Calculated properties

Task: estimate the r2SCAN+rVV10 result for WTe₃O₁₂(10-14) surface in R-3.
Answer: semi-local DFT ionization potential (IP) 8.62 eV and EA (semi-local DFT) 6.20 eV